Simulation summary

CaPb2Hf3O9 [Cmmm] | vdW-DF-cx (remark: doubtful) | hole conductivity effective mass (directional harmonic mean): 1.637 m_e
Rh3Li2NaS6 [#148], uniaxially strained by +1.6% along [0001], zero transverse strain | PBEsol | hole conductivity effective mass (directional harmonic mean): 1.273 m_e | E(ε) − E(0): 1.133 meV per atom | uniaxial tensile stress (negative in compression): 1.381 GPa
Hg3Zn3S5Se [#1] | r2SCAN | hole conductivity effective mass (directional harmonic mean): 0.274 m_e
RhAuO2 [#194] | WC | hole conductivity effective mass (directional harmonic mean): 3.539 m_e
MnBa2P2O8 [#12], biaxial ε_∥ = -1.6%, (001) plane | PBEsol (remark: doubtful) | hole conductivity effective mass (directional harmonic mean): 1.889 m_e
AgCNTe [#58] | PBEsol | hole conductivity effective mass (directional harmonic mean): 0.414 m_e | median energy of optical transitions: 4.835 eV
ordered Cd0.75Zn0.25Se0.25Te0.75 [#156] | PBEsol | hole conductivity effective mass (directional harmonic mean): 0.157 m_e | G_VRH: 15.60 GPa | Young's modulus (Voigt–Reuss–Hill average): 41.97 GPa | elastic stiffness c11: 66.35 GPa | elastic stiffness c12: 36.12 GPa
ST12 Ge, (001) in-plane biaxial strain of +1%, no out-of-plane cell relaxation | r2SCAN | hole conductivity effective mass (directional harmonic mean): 0.293 m_e [observed: unstrained Ge (diamond, Fd-3m): hole mass 0.37 m_e (300 K)]
BeMgLi2N2 [#160] | mTASK | hole conductivity effective mass (directional harmonic mean): 0.861 m_e
Ga4CaO7 [#15] | PBEsol (remark: doubtful) | hole conductivity effective mass (directional harmonic mean): 1.686 m_e
BiAlCo2Ta2 [#122] | r2SCAN (remark: doubtful) | hole conductivity effective mass (directional harmonic mean): 0.974 m_e
TiSeO [#144] | PBEsol | hole conductivity effective mass (directional harmonic mean): 1.345 m_e | G_VRH: 5.79 GPa | Young's modulus (Voigt–Reuss–Hill average): 15.43 GPa | elastic stiffness c11: 23.72 GPa | elastic stiffness c12: 11.81 GPa